Simulation summary

With HSE06, we obtain for interstitial O near the interface of amorphous La2O3 on amorphous SiO2 (5.3 Å into the amorphous La2O3 from interface 1, bonded to 3 La + 1 O at charge +2, bonded to 4 La at charge -2) (remark: one site in one model; shallow levels aren't counted; includes a wider rearrangement of the stack; the defect moves or rebonds away from this site) a stable charge state at the VBM of amorphous La2O3 of 2 e and a stable charge q with the Fermi energy at the amorphous La2O3 conduction-band edge of -2 e.